Simulation summary

We ran GGA-PBE on CoCu2Au3In6 (space group P2/m) and found that its average distance from Co to its 10 nearest neighbors is 2.770 Å and its average distance from Cu to its 10 nearest neighbors is 2.824 Å.